ωB97M-V//ωB97X-D3(BJ) run on ReO2Cl⁻ + Cl dissociation channel of electron attachment to an isolated ReO2Cl2 molecule (remark: not checked against measurements) finished: thermochemical threshold at 0 K = 0.61 eV
PBE0-D3(BJ)//ωB97X-D3(BJ) run on Ge⁺ + S + 2e⁻ channel of gas-phase GeS electron ionization (remark: not checked against measurements) finished: thermochemical threshold at 0 K = 13.38 eV
ωB97M-V//ωB97X-D3(BJ) run on gas-phase dissociative electron attachment e⁻ + BCl2(NHMe) → BCl(NHMe) + Cl⁻ (remark: not checked against measurements) finished: thermochemical threshold at 0 K = 1.69 eV
PBE0-D3(BJ)//ωB97X-D3(BJ) run on gas-phase dissociative electron attachment e⁻ + TiCp(OH)3 → TiCp(OH)2 + OH⁻ (remark: not checked against measurements) finished: thermochemical threshold at 0 K = 2.28 eV
r2SCAN-D4//ωB97X-D3(BJ) run on the gas-phase ion-pair formation e⁻ + GaH(OEt) → Ga(OEt)⁺ + H⁻ + e⁻ (remark: not checked against measurements) finished: thermochemical threshold at 0 K = 9.31 eV
PBE0-D3(BJ)//ωB97X-D3(BJ) run on HfCl2⁻ + I dissociation channel of electron attachment to an isolated HfCl2I molecule (remark: not checked against measurements; includes a large, rough spin-orbit shift) finished: thermochemical threshold at 0 K = 2.48 eV
ωB97M-V//ωB97X-D3(BJ) run on gas-phase dissociative attachment (e + SiCl3(OH) → OH⁻ + SiCl3) (remark: not checked against measurements) finished: thermochemical threshold at 0 K = 3.85 eV
CCSD(T)//ωB97X-D3(BJ) run on gas-phase dissociative ionization e⁻ + MoO2MeCl → MoO2Cl⁺ + CH3 + 2 e⁻ (remark: not checked against measurements; some of this molecule's thresholds have a large triples correction) finished: thermochemical threshold at 0 K = 12.26 eV
B2GP-PLYP-D3(BJ)//ωB97X-D3(BJ) run on the gas-phase dissociative ionization e⁻ + SnCl2(NH2)2 → SnCl(NH2)2 + Cl⁺ + 2 e⁻ (remark: not checked against measurements) finished: thermochemical threshold at 0 K = 16.61 eV
r2SCAN-D4//ωB97X-D3(BJ) run on the gas-phase dissociative electron attachment e⁻ + SnH2(thf) → SnH(thf)⁻ (as loosely held pieces) + H, thf: tetrahydrofuran (remark: not checked against measurements) finished: thermochemical threshold at 0 K = 1.69 eV
CCSD(T)//ωB97X-D3(BJ) run on electron-attachment-induced NH2 loss from gas-phase AlF(NH2)2 giving AlF(NH2)⁻ (remark: not checked against measurements) finished: thermochemical threshold at 0 K = 3.13 eV
r2SCAN-D4//ωB97X-D3(BJ) run on gas-phase dissociative ionization e⁻ + TaF5(py) → TaF4(py)⁺ + F + 2 e⁻, py: pyridine (remark: not checked against measurements) finished: thermochemical threshold at 0 K = 12.30 eV
r2SCAN-D4//ωB97X-D3(BJ) run on gas-phase dissociative ionization e⁻ + SeH(tBu) → SeH⁺ + tBu + 2 e⁻ (remark: not checked against measurements) finished: thermochemical threshold at 0 K = 12.11 eV
B2GP-PLYP-D3(BJ)//ωB97X-D3(BJ) run on gas-phase dissociative ionization e⁻ + AsH2Et → AsHEt⁺ + H + 2 e⁻ (remark: not checked against measurements) finished: thermochemical threshold at 0 K = 10.95 eV
ωB97M-V//ωB97X-D3(BJ) run on gas-phase dissociative electron attachment e⁻ + Rh(NMe2)3 → Rh(NMe2)2 + NMe2⁻ (remark: not checked against measurements) finished: thermochemical threshold at 0 K = 1.80 eV
B2GP-PLYP-D3(BJ)//ωB97X-D3(BJ) run on the gas-phase ion-pair formation e⁻ + SiH3O → SiH3⁺ + O⁻ + e⁻, parent molecule: siloxy radical (remark: not checked against measurements) finished: thermochemical threshold at 0 K = 11.14 eV
CCSD(T)//ωB97X-D3(BJ) run on gas-phase dissociative ionization e⁻ + LaCp → La + Cp⁺ + 2 e⁻ (remark: not checked against measurements; a ground state's spin is unsure; spin-contaminated; an atom's spin-orbit lowering may be too small) finished: thermochemical threshold at 0 K = 12.49 eV
PBE0-D3(BJ)//ωB97X-D3(BJ) run on gas-phase dissociative ionization e⁻ + MoCl4(NCMe) → MoCl4 + MeCN⁺ + 2 e⁻, NCMe: acetonitrile (remark: not checked against measurements) finished: thermochemical threshold at 0 K = 12.61 eV
ωB97M-V//ωB97X-D3(BJ) run on gas-phase dissociative ionization e⁻ + Mo(cod)(CO)2 → Mo(cod)(CO) + CO⁺ + 2 e⁻, cod: 1,5-cyclooctadiene (remark: not checked against measurements) finished: thermochemical threshold at 0 K = 15.99 eV
B2GP-PLYP-D3(BJ)//ωB97X-D3(BJ) run on gas-phase DEA channel TaF5(AsH3) + e⁻ → TaF4(AsH3)⁻ (as loosely bound fragments) + F (remark: not checked against measurements) finished: thermochemical threshold at 0 K = 4.51 eV
r2SCAN-D4//ωB97X-D3(BJ) run on CoBr⁻ + Cl dissociation channel of electron attachment to an isolated CoClBr molecule (remark: not checked against measurements; a ground state's spin is unsure) finished: thermochemical threshold at 0 K = 2.69 eV
ωB97M-V//ωB97X-D3(BJ) run on dissociative ionization of gas-phase CF2 by electron impact to give CF⁺ + F + 2e⁻ finished: thermochemical threshold at 0 K = 14.47 eV
CCSD(T)//ωB97X-D3(BJ) run on the gas-phase dissociative electron attachment e⁻ + MoO(OMe)2 → Mo(OMe)2 + O⁻ (remark: not checked against measurements; some of this molecule's thresholds have a large triples correction; a ground state's spin is unsure) finished: thermochemical threshold at 0 K = 5.55 eV
B2GP-PLYP-D3(BJ)//ωB97X-D3(BJ) run on gas-phase dissociative ionization e⁻ + 1-C6H12 → CH2CHCH2CH2CH2 + CH3⁺ + 2 e⁻, parent molecule: 1-hexene (remark: this method's mean absolute error is over its lab check's limit) finished: thermochemical threshold at 0 K = 13.45 eV